First-principles data

formula & system & theory & remark & result \\
\hline
adsorbed NH$_3$ on the Co/Si-terminated (110) surface of CoSi$_2$ & surface cell area 1.21 nm² & rev-vdW-DF2 & not checked against measurements & mean adsorption energy (per adsorbate, negative for favorable adsorption) at a surface density of 0.8 nm⁻² -1.03 eV; mean adsorption energy (per adsorbate, negative for favorable adsorption) at a surface density of 3.3 nm⁻² -0.85 eV; mean adsorption energy (per adsorbate, negative for favorable adsorption) at a surface density of 4.9 nm⁻² -0.68 eV \\
AlF-covered Mo(111) & surface cell area 1.2 nm² & RPBE//rev-vdW-DF2 & not checked against measurements & mean adsorption energy (per adsorbate, negative for favorable adsorption) at a surface density of 13.3 nm⁻² -2.42 eV \\
adlayer of dmbd on Ru(10-15) & 1.69 nm² cell, dmbd: 2,3-dimethylbutadiene & RPBE//rev-vdW-DF2 & not checked against measurements & mean adsorption energy (per adsorbate, negative for favorable adsorption) at a surface density of 0.6 nm⁻² -1.66 eV; mean adsorption energy (per adsorbate, negative for favorable adsorption) at a surface density of 1.2 nm⁻² -1.52 eV; mean adsorption energy (per adsorbate, negative for favorable adsorption) at a surface density of 1.8 nm⁻² -1.31 eV; mean adsorption energy (per adsorbate, negative for favorable adsorption) at a surface density of 2.4 nm⁻² -1.06 eV; mean adsorption energy (per adsorbate, negative for favorable adsorption) at a surface density of 3.0 nm⁻² -0.34 eV \\
an adlayer of C6H6 on Ru/Si-terminated CsCl-type RuSi(110) & 1.7 nm² cell & RPBE//rev-vdW-DF2 & not checked against measurements & mean adsorption energy (per adsorbate, negative for favorable adsorption) at a surface density of 0.6 nm⁻² 0.69 eV; mean adsorption energy (per adsorbate, negative for favorable adsorption) at a surface density of 1.2 nm⁻² 0.78 eV \\
adsorbed CH$_3$ on the Hf/N-terminated (100) surface of HfN & surface cell area 1.03 nm² & optB88-vdW//rev-vdW-DF2 & not checked against measurements & mean adsorption energy (per adsorbate, negative for favorable adsorption) at a surface density of 1.0 nm⁻² -2.55 eV; mean adsorption energy (per adsorbate, negative for favorable adsorption) at a surface density of 2.9 nm⁻² -2.56 eV; mean adsorption energy (per adsorbate, negative for favorable adsorption) at a surface density of 4.9 nm⁻² -2.57 eV; mean adsorption energy (per adsorbate, negative for favorable adsorption) at a surface density of 5.8 nm⁻² -2.50 eV; mean adsorption energy (per adsorbate, negative for favorable adsorption) at a surface density of 7.8 nm⁻² -2.39 eV; mean adsorption energy (per adsorbate, negative for favorable adsorption) at a surface density of 8.8 nm⁻² -2.32 eV \\
adsorbed NO on the Al/Co-terminated (110) surface of CoAl & surface cell area 0.91 nm² & optB88-vdW//rev-vdW-DF2 & not checked against measurements & mean adsorption energy (per adsorbate, negative for favorable adsorption) at a surface density of 15.4 nm⁻² -1.70 eV; mean adsorption energy (per adsorbate, negative for favorable adsorption) at a surface density of 17.6 nm⁻² -1.42 eV \\
Si/Ti-terminated (131) surface of C54-type TiSi$_2$ with an adsorbed CH$_3$ layer (lattice constants a < b < c) & surface cell area 1.11 nm² & optB88-vdW//rev-vdW-DF2 & not checked against measurements; the surface itself rearranges; at best metastable in rev-vdW-DF2 & mean adsorption energy (per adsorbate, negative for favorable adsorption) at a surface density of 11.8 nm⁻² -1.61 eV \\